| formula | symmetry | case | functional | remark | log₁₀ cv for 50% He trapping at 100 °C (cv in vacancies per host atom) | log₁₀ cv for 50% He trapping at 400 °C (cv in vacancies per host atom) | log₁₀ cv for 50% He trapping at 800 °C (cv in vacancies per host atom) |
|---|---|---|---|---|---|---|---|
| TiAlN2 | I41/amd, no. 141 | He at a vacancy trap on the Ti sublattice | PBEsol on rescaled r2SCAN geometries | not checked against measurements; the lone vacancy reconstructs, with one Al atom moved from its own site to a site of Ti | -53.6 | -29.8 | -18.8 |
| NiAl | Pm-3m | He trapped at a vacancy of Al | PBEsol on rescaled r2SCAN geometries | not checked against measurements; the lone vacancy reconstructs, with one Ni atom moved from its own site to a site of Al | -38.5 | -21.0 | -12.9 |